compound  symmetry  case  method  remark  result
monoclinic HfO₂  -  hafnium-site indium neighboring hafnium-site zirconium (InHf–ZrHf), charge 0, spin 1/2, about C1 symmetry, nucleus: In with 7 O at 2.09 to 2.49 Å, part of the defect, 2.49 Å from the atom with the most spin  r2SCAN on HSE06 geometries  -  quadrupolar coupling constant C_Q of ¹¹⁵In 155 MHz; integrated spin magnetization in the atom's Voronoi volume 0.001 electrons
clean NiSi(010) (Pnma setting, b the shortest axis)  -  surface Si atom (bonded to 4 Ni and Si, and to N of the adsorbate; 0.1 Å above the adsorbate-free surface's top heavy atom; one of 3 alike) beside reacted Sn(NMe2)4 (split into C6H18N3Sn (on Ni and Si) and C2H6N (on Si)), coverage 0.44 × 10¹⁴ cm⁻²  PBEsol ΔSCF on r2SCAN+rVV10 geometries  its lab check passed, but had no case like this; the thin slab distorts; the surface is metastable, as it has a lower form; other products may be lower  Si 2p3/2 binding energy (referenced to the Fermi level, calibrated to one measured line) 99.88 eV; XPS chemical shift of Si 2p3/2 from the substrate component 0.12 eV
bare Ir(111)  -  Cl atom (bonded to W) of intact adsorbed WCl5, coverage 0.98 per nm²  r2SCAN ΔSCF on r2SCAN+rVV10 geometries  not checked against measurements  Cl 2p3/2 BE shift, initial-state part (adsorbate-free surface WF added, reference: Cl bonded to H in gas-phase HCl) -0.43 eV
AlN  -  aluminum-site germanium neighboring a nitrogen vacancy (GeAl–VN), charge -1, spin 1/2, about Cs symmetry, nucleus: Al with 3 N at 1.92 to 1.96 Å, 2.77 Å from the atom with the most spin, mean of 2 alike  r2SCAN on HSE06 geometries  this charge is never the stable one  ²⁷Al nuclear quadrupole coupling constant (NQCC) 5.64 MHz; integrated spin magnetization in the atom's Voronoi volume 0.171 electrons
SiMe3Cl adsorbed on amorphous Ta2O5 with 4.7 OH per nm²  -  adsorbed without dissociation, 0.79/nm²  r2SCAN+rVV10  one small patch, and a learned potential made the glass; the surface is metastable, as it has a lower form; at best metastable, as a reacted form is lower in r2SCAN+rVV10  net Bader charge of the adsorbate 0.03 e; adsorption-induced change in vacuum level, ΔE_vac 0.10 eV
HCHO(ads) → HCO(ads) + H(ads) on Mo(110) at a CH₂CHCH₂ precoverage of 2.7 nm⁻²  -  slab area 1.12 × 10⁻¹⁴ cm² per cell  rev-vdW-DF2  this method missed its lab check on clean surfaces' barriers  reaction barrier measured from the adsorbed reactant 0.46 eV; reverse activation energy relative to the separately adsorbed products 1.08 eV; transition-state energy relative to that on the clean surface, both referenced to the gas phase 0.24 eV
4H-SiC  -  native carbon interstitial neighboring a native carbon interstitial (Cᵢ–Cᵢ), M_tot = 0 μ_B at q = +2, M_tot = 1 μ_B at q = +1  DD-r2SCAN  such values missed their lab check  Franck–Condon relaxation energy in charge state +2 after a vertical transition from charge state +1 0.48 eV; S (q = +2, from the q = +1 geometry) 6.1; effective vibrational quantum ħΩ at charge +2 along the generalized coordinate Q between charge states +2 and +1 74 meV; Franck–Condon relaxation energy in charge state +1 after a vertical transition from charge state +2 0.61 eV; S (q = +1, from the q = +2 geometry) 6.6; effective vibrational quantum ħΩ at charge +1 along the generalized coordinate Q between charge states +2 and +1 90 meV
Be-Zr co-doped wurtzite AlN with 4.17% Be and 4.17% Zr on the cation sites  -  stress-free, single Al₄₄Be₂Zr₂N₄₈ special quasirandom structure, collective polarization reversal through the hexagonal-BN-like intermediate  r2SCAN+rVV10  not checked against measurements  ΔE_sw (switching barrier) 203.8 meV per formula unit; energy difference between the reversed and initial states at fixed dopant positions -0.6 meV per formula unit; ferroelectric polarization P_s along c, half of the total reversal 2P_s 132.1 μC cm⁻²
hexagonal BN  -  boron-on-nitrogen antisite neighboring nitrogen-site oxygen (BN–ON), at the measured lattice, charge 0, spin 1/2, about C1 symmetry, nucleus: B with 2 N at 1.45 Å and 1 B at 1.58 Å, 1.58 Å from the atom with the most spin  r2SCAN on HSE06 geometries  in a test radical the isotropic part was over 25% off the all-electron value  a_iso(¹¹B) -15.2 MHz; A_dip(¹¹B) (A∥ = A_iso + 2A_dip) 3.91 MHz
uncharged 180° domain wall in an SnS-type monolayer of Ge2STe (Ge and S above, Ge and Te below)  -  inter-row starting position, two domain walls per 10 cells  DFT (LDA)  not checked against measurements; the wall may be at a saddle, and functionals differ widely  σ_DW (negative if stripe domains are more stable) 56.78 meV/Å; DW thickness via the steepest gradient between neighbouring rows 4.4 Å; ratio of the peak polar displacement between domain walls to that of the monodomain layer 0.99
amorphous multicomponent oxide with In, Ga and Zn cations in a mole ratio of 3:1:1  -  In atom (bonded to 5 O; 3.61 Å from the defect) at an O vacancy with one H 2.9 Å away (charge -1; as H on metal; the missing O was bonded to 2 In, 1 Ga and 1 Zn; the metals nearest to the vacant site are In at 1.4 Å, Ga at 1.7 Å, In at 2.5 Å, Zn at 2.5 Å and In at 3.6 Å)  DFT (r2SCAN)  not checked against measurements; a learned potential made the glass; metals trap two of the electrons, and in HSE06 such forms are almost never as stable as charge +1; without the cell's charged background, about 0.2 eV higher per unit of positive charge; with the core hole its sign may differ  In 1s binding energy shift in the initial-state approximation, relative to the In mean in the pristine film -0.09 eV; In 1s BE shift (initial state only, same atom, defective minus pristine) 0.00 eV
(101) surface of α-cristobalite SiO₂ with a single-silanol density of 4.9 nm⁻²  -  C atom (in CHCuO2; bonded to H, 2 O and Cu) of the adsorbed product of the step O-Cu(hfac)* + HCOOH → O-Cu(O2CH)* + Hhfac (earlier: Cu(hfac)2 binds at O-H and loses hfac as Hhfac), coverage 0.61 × 10¹⁴ cm⁻²  HSE06 ΔSCF on r2SCAN+rVV10 geometries  not checked against measurements; the product may have lower forms; less sure, as electrons probably drifted into a level that the hole pulls down  C 1s binding energy shift vs. gaseous HCOOH (reference C bonded to H and 2 O) -1.12 eV
initially bare TiN(100), then modified (added O: 16.8 per nm²)  -  recoil ejection of O from the surface, kick along the outward normal to the O atom, which has 2 O-Ti bonds to the surface and lies 3.24 Å below the highest atom, 0.71 nm² cell at 0 K, one trajectory after a recoil of 10.56 eV  r2SCAN molecular dynamics  -  potential energy gained by the system at time 59.4 fs 8.66 eV; potential energy gained by the system at time 74.39 fs 8.44 eV; potential energy gained by the system at time 89.49 fs 8.63 eV
sapphire (Al₂O₃)  -  aluminum-site hafnium neighboring oxygen-site nitrogen (HfAl–NO), charge -1, spin 1/2, about C1 symmetry, nucleus: N with 3 Al at 1.82 to 1.92 Å and 1 Hf at 2.05 Å, part of the defect, 2.05 Å from the atom with the most spin  r2SCAN on HSE06 geometries  in a test radical the isotropic part was over 25% off the all-electron value  isotropic part of the nitrogen-14 hyperfine tensor -0.53 MHz; dipolar hyperfine coupling T of ¹⁴N (A∥ = A_iso + 2T) 0.29 MHz
three-coordinated Si dangling-bond site (all three neighbours O) near the interface of SiO₂ on a Si(001) substrate, interface model 3  -  3.6 Å into the amorphous SiO2 from interface 2, total charge 0, reaction: Si-H + NH3 → Si-NH2 + H2  r2SCAN + harmonic transition-state theory  one path at one site in one model; the products have a lower arrangement; only H's modes are counted; no tunnelling; not checked against measurements  reverse-rate isotope ratio, H over D, at T = 125 °C 1.8; reverse-rate isotope ratio, H over D, at T = 400 °C 1.9
Si  #227  interstitial platinum atom at a 30° Shockley partial dislocation, Burgers vector 1/6⟨112⟩, line along ⟨110⟩, glide plane (111), core structure: glide set, with its core atoms paired along the line, one defect per 15.4 Å of line  DFT (r2SCAN)  -  shortest interatomic distance to Pt at the core in charge state 0 2.36 Å; Löwdin charge on Pt at the dislocation core in charge state 0 0.34 e; separation between the most favourable binding site and the centre of the dislocation core in charge state 0 1.2 Å; percentage excess in Voronoi volume, in the pristine core, at its preferred site in charge state 0 3.7 %